Pt6 Si4 Ta1 (space group No. 187) / PET-OMat-S (machine-learned potential) / lowest ω_opt(Γ) (< 0 if imaginary): 43.51 cm⁻¹
PdAlSb (space group F-43m) / optPBE-vdW / lowest ω_opt(Γ) (< 0 if imaginary): 150.0 cm⁻¹